Computed values

Q: What does AM05 give for MoPtCo (P21/m)?
A: The total magnetic moment per atom is 0.19 μB per atom.